crystal, space group, method, result
Sc2NpO6, No. 136, r2SCAN meta-GGA, elongation of the equilibrium shape 1.24; flatness of the equilibrium shape 1; share of the equilibrium shape on its main form of face 33 %; mean surface energy of the equilibrium shape 1.17 J/m²; formation energy of a 5 nm particle -3.384 eV per atom; sphericity of the equilibrium shape 0.94
beta-Al2TiO5, -, r2SCAN meta-GGA, elongation of the equilibrium shape 1.13; flatness of the equilibrium shape 1.14; share of the equilibrium shape on its main form of face 65 %; mean surface energy of the equilibrium shape 1.07 J/m²; formation energy of a 5 nm particle -3.195 eV per atom; sphericity of the equilibrium shape 0.84
Ti3Si2, P4/mbm, r²SCAN+rVV10, elongation of the equilibrium shape 1; flatness of the equilibrium shape 1.04; share of the equilibrium shape on its main form of face 48 %; mean surface energy of the equilibrium shape 2.437 J/m²; formation energy of a 5 nm particle -0.527 eV per atom; sphericity of the equilibrium shape 0.96
CoRh4, No. 166, r2SCAN meta-GGA, elongation of the equilibrium shape 1; flatness of the equilibrium shape 1.09; mean surface energy of the equilibrium shape 2.21 J/m²; formation energy of a 5 nm particle 0.269 eV per atom; sphericity of the equilibrium shape 0.93
Sn3SbTe2, Pnma, r²SCAN+rVV10, elongation of the equilibrium shape 1.02; flatness of the equilibrium shape 1.11; share of the equilibrium shape on its main form of face 26 %; mean surface energy of the equilibrium shape 0.42 J/m²; formation energy of a 5 nm particle -0.072 eV per atom; sphericity of the equilibrium shape 0.95
CuAu-ordered Ga0.5Al0.5As, No. 115, r²SCAN+rVV10, elongation of the equilibrium shape 1; flatness of the equilibrium shape 1.01; share of the equilibrium shape on its main form of face 62 %; mean surface energy of the equilibrium shape 0.93 J/m²; formation energy of a 5 nm particle -0.348 eV per atom; sphericity of the equilibrium shape 0.92
tetragonal Nb4N3, -, r2SCAN meta-GGA, elongation of the equilibrium shape 1.04; flatness of the equilibrium shape 1; share of the equilibrium shape on its main form of face 56 %; mean surface energy of the equilibrium shape 1.86 J/m²; formation energy of a 5 nm particle -0.940 eV per atom; sphericity of the equilibrium shape 0.85
BaAg2O4, No. 88, r²SCAN+U, elongation of the equilibrium shape 1.11; flatness of the equilibrium shape 1; share of the equilibrium shape on its main form of face 59 %; mean surface energy of the equilibrium shape 1.00 J/m²; formation energy of a 5 nm particle -1.037 eV per atom; sphericity of the equilibrium shape 0.93